Simulation summary

r2SCAN+rVV10 gives hexagonal Y5Si3(10-10) covered by monoclinic CuAl(11-2) a work of separation (WoS) of 2.85 J m⁻², a shortest interatomic distance across the interface of 2.39 Å and a ΔΦ (film relative to the substrate) of 1.39 eV.
r2SCAN+rVV10 predicts that rhombohedral RbErS2(10-11) covered by orthorhombic LaAsTe(001), fit 3 has a work of separation (WoS) of 0.716 J m⁻², a shortest interatomic distance across the interface of 2.82 Å and an interface dipole of 0.544 eV.
r2SCAN+rVV10 gives I4/mmm In(101) on P63/m Si3N4(10-10) (remark: this method failed a lab check: work of separation) a work of separation (WoS) of 1.58 J m⁻².
r2SCAN+rVV10 predicts that tetragonal CuGaSe2(110) covered by cubic LuNiSb(110) has a work of separation (WoS) of 1.37 J m⁻², a shortest interatomic distance across the interface of 2.26 Å and an interface dipole of -1.06 eV.
r2SCAN+rVV10 gives W(111) (Im-3m) covered by hexagonal Cd(0001) a work of separation (WoS) of 2.83 J m⁻², a shortest interatomic distance across the interface of 2.79 Å and a ΔΦ (film relative to the substrate) of -0.297 eV.
r2SCAN+rVV10 gives cubic CdTe(100) covered by rhombohedral AgScO2(01-12) a work of separation (WoS) of 0.632 J m⁻², a shortest interatomic distance across the interface of 2.26 Å and an interface dipole of -0.587 eV.
r2SCAN+rVV10 gives the Pb(111)/β-YF3-structured YF3(111) interface (remark: this method failed a lab check: a work of adhesion's change between two substrates) an interfacial cleavage energy of 0.330 J m⁻², a W_adh (upper limit 2 × metal surface energy) of 0.329 J m⁻² and an angle of contact of 107 °.
r2SCAN+rVV10 predicts that orthorhombic AlGaN2(100) [wurtzite (11-20)] covered by hexagonal PdTe(10-10) (remark: this method failed a lab check: work of separation) has a work of separation (WoS) of 0.805 J m⁻².
r2SCAN+rVV10 gives R-3m PdCoO2(01-12) on Pnma LaYO3(001) (remark: this method failed a lab check: work of separation) a work of separation (WoS) of 1.94 J m⁻².
r2SCAN+rVV10 predicts that orthorhombic HfSi(001) covered by cubic Pt(100) has a work of separation (WoS) of 5.29 J m⁻², a shortest interatomic distance across the interface of 2.28 Å and a ΔΦ (film relative to the substrate) of 1.98 eV.
r2SCAN+rVV10 gives Fm-3m Rh(111) on R3m InSe(0001) (remark: this method failed a lab check: work of separation) a work of separation (WoS) of 1.15 J m⁻².
r2SCAN+rVV10 gives Fm-3m ScSe(100) on F-43m GaP(100) (remark: this method failed a lab check: work of separation) a work of separation (WoS) of 1.25 J m⁻².
r2SCAN+rVV10 predicts that hexagonal Ru(0001) covered by cubic AuZn(100), fit 4 has a work of separation (WoS) of 3.66 J m⁻², a shortest interatomic distance across the interface of 2.58 Å and a ΔΦ (film relative to the substrate) of -0.713 eV.
r2SCAN+rVV10 gives cubic Si(110) covered by cubic Li2AgSb(110), fit 3 a work of separation (WoS) of 1.66 J m⁻², a shortest interatomic distance across the interface of 2.55 Å and an interface dipole of -0.663 eV.
r2SCAN+rVV10 gives cubic Rb2TeCl6(111) covered by orthorhombic Cd2GeAs4(100), fit 2 a work of separation (WoS) of 0.284 J m⁻², a shortest interatomic distance across the interface of 2.80 Å and an interface dipole of 0.693 eV.
r2SCAN+rVV10 predicts that rhombohedral Bi2Te2Se(0001) covered by rhombohedral Ge4As2Te7(0001) has a work of separation (WoS) of 0.346 J m⁻² and a shortest interatomic distance across the interface of 3.72 Å.